compound; case; method; remark; ⁶⁷Zn C_Q [MHz]
a-InGaZnO₄ cooled at a rate of 3 × 10¹² K/s; Zn atom (bonded to 4 O at 1.91 to 2.05 Å), defect-free, quenched sample 2; r²SCAN with semicore states; "such values missed their lab check; a learned potential made the glass"; -18.0